Calculated properties

Formula, Symmetry, System, Functional, Remark, Result
BaPd3In2, P6/mmm, -, r²SCAN, -, density 8.63 g/cm³; energy above competing phases 16 meV/atom; cohesive energy 3.88 eV/atom; states at Fermi level 0.26 per eV per atom
LaHfSbO6, P312, -, r2SCAN+rVV10, -, net magnetic moment 0.00 μB per atom
Sc4C3, I-43d, -, r²SCAN, no self-trapped carrier was found, hole self-trapping energy 0.00 eV
NaZn2F6, P-31m, -, r²SCAN, -, volume 12.7 Å³ per atom
YBi7Zn16V8O48, P1, -, r²SCAN, -, density 6.07 g/cm³; energy above competing phases 16 meV/atom; cohesive energy 4.71 eV/atom
MnIr2, Cm, (20-1) surface, r²SCAN, -, surface energy 2.19 J/m²
Sr23MgHf4O32, Amm2, -, r2SCAN0, -, volume 17.0 Å³ per atom
WC-type niobium nitride, -, (10-11) surface plane, PBEsol, -, surface energy 3.11 J/m²
SnTe3, P4/mmm, -, r2SCAN+rVV10, -, density 6.55 g/cm³; energy above competing phases 60 meV/atom; cohesive energy 2.83 eV/atom; states at Fermi level 0.44 per eV per atom
Zn2SnO4, P4122, neutral O vacancy, HSE06, -, energy of a vacancy of the most electronegative element 4.16 eV; change of the net moment by a vacancy 0.00 μB
ScPd5Ge, P4/mmm, -, r²SCAN, -, formation energy -0.76 eV per atom
In7AlSi8O28, C2, (100) surface plane, r²SCAN, -, surface energy 1.05 J/m²
MgZn2As2, P-3m1, (0001) surface plane, r2SCAN+rVV10, -, surface energy 0.71 J/m²
UTi3Tc4, Pmmm, -, r²SCAN, -, volume 15.7 Å³ per atom
Hf3SnO8, P2, -, "HSE06, of the electrons alone, at long wavelengths", -, birefringence 0.062; refractive index 2.018
MgZn4Te5, P3m1, (10-10) surface plane, band alignment in G0W0 (on r2SCAN's bands), -, ionisation energy by G0W0 6.33 eV; electron affinity by G0W0 3.72 eV; margin for making hydrogen at pH 7 by G0W0 0.30 eV; margin for making oxygen at pH 7 by G0W0 1.08 eV; limiting margin for splitting neutral water by G0W0 at the most stable face 0.30 eV
Hf4BN3, Pm-3m, temperature: 300, "Boltzmann equation in PET-MAD, on a structure that the potential relaxed and DFT didn't", "without scattering by electrons; metallic, and in good metals electrons carry most of the heat; the lattice part leaves out scattering by electrons, so may be too high", mean lattice thermal conductivity at 300 K by the Boltzmann equation in a learned potential 29.45 W/(m K); lattice thermal conductivity in its best direction at 300 K by the Boltzmann equation in a learned potential 29.45 W/(m K); lattice thermal conductivity in its worst direction at 300 K by the Boltzmann equation in a learned potential 29.45 W/(m K); ratio of the best direction's lattice thermal conductivity to the worst's at 300 K by the Boltzmann equation in a learned potential 1.00; mean lattice thermal conductivity with one isotope of each element at 300 K by the Boltzmann equation in a learned potential 31.37 W/(m K); lattice thermal conductivity along a at 300 K by the Boltzmann equation in a learned potential 29.45 W/(m K)
ZrMoSi, Pnma, (101) surface plane, RPBE, -, adsorption energy of whole N2 in RPBE -1.62 eV
SrCaO2, Pnma, -, HSE06, -, calculated band gap 4.58 eV
Nb2InC MAX phase, P63/mmc, (0001) surface, r²SCAN, -, surface energy 1.91 J/m²
Pd5SnSe2, I4/mmm, -, r²SCAN, -, formation energy -0.42 eV per atom
Ru11TcO48, P1, -, r2SCAN+rVV10, -, density 3.81 g/cm³; energy above competing phases 108 meV/atom; cohesive energy 4.32 eV/atom
Ti3VMo, C2/m, -, r²SCAN, -, volume 16.1 Å³ per atom
MgSnAsP, I212121, H_i, "the study of a defect (r2SCAN+rVV10, against HSE06's band edges)", -, "defect's formation energy in mid-gap, under the growth that favours it 1.30 eV"